| formula | space group | system | theory | softest optical mode frequency at q = 0 (negative if unstable) [cm-1] |
|---|---|---|---|---|
| Ni5Al3 | Cmmm | +2% biaxial strain in the (100) plane, other dimensions held | DFT (r2SCAN) | 114.5 |